Calculated properties

r²SCAN+D3(BJ) gives C18H10F2N2O4 in P-1 (remark: doubtful: two programs disagree under rVV10) a shortest bond length from F to its first coordination sphere of 1.341 Å and a d_max from F to its first coordination shell of 1.341 Å.
DFT-HSE06 predicts that RbSeO2F in P21/m has a shortest bond length from F to its first coordination sphere of 1.863 Å and a d_max from F to its first coordination shell of 1.863 Å.
r²SCAN+D3(BJ) gives C2H12F6N6Ti in C2/m a shortest bond length from F to its first coordination sphere of 1.842 Å and a d_max from F to its first coordination shell of 1.873 Å.
DFT-r2SCAN predicts that MgVF6 in C2/m has a shortest bond length from F to its first coordination sphere of 1.758 Å and a d_max from F to its first coordination shell of 1.972 Å.
r²SCAN+D3(BJ) predicts that C10H4F3NO2S in P21/c has a shortest bond length from F to its first coordination sphere of 1.346 Å and a d_max from F to its first coordination shell of 1.355 Å.
HSE06+D3 gives AsOF in Cc a shortest bond length from F to its first coordination sphere of 1.779 Å and a d_max from F to its first coordination shell of 1.779 Å.